## In2Te3, freestanding sheet
DFT-PBE results
density of states N(E) averaged over approximately EF ± 0.2 eV: 0.382 states/eV per atom

## KNaO in F-43m, cubic
WC results
lowest q = 0 optical phonon frequency ν_opt (minus sign if imaginary): 184.7 cm-1